Simulation summary

| crystal | space group | method | result |
|---|---|---|---|
| PbCu4(AsO4)3 | P-1 | DFT-r2SCAN | elastic stiffness C45 -6.5 GPa; elastic stiffness C46 -0.1 GPa; elastic stiffness C56 0.7 GPa |
| TiBi$_3$Ag$_3$Se$_8$ | R$\bar{3}$m | r2SCAN+rVV10 | elastic stiffness C11 104 GPa; elastic stiffness C12 39.6 GPa; elastic stiffness C13 42.8 GPa; elastic stiffness C33 70.1 GPa; elastic stiffness C44 17.9 GPa; elastic stiffness C14 -7.3 GPa |
| Ti$_2$VO$_7$P | P1 | r2SCAN+U | elastic stiffness C44 61.8 GPa; elastic stiffness C55 62.8 GPa; elastic stiffness C66 71.3 GPa; elastic stiffness C14 -1.8 GPa; elastic stiffness C15 8.9 GPa; elastic stiffness C16 6.6 GPa |
| C6H8CdN10S2 | P21/c | r2SCAN+rVV10 | elastic stiffness C46 -2.6 GPa |